At the r2SCAN+U level, cobalt blue (CoAl2O4) shows a cell volume per atom of 9.5 Å³ per atom.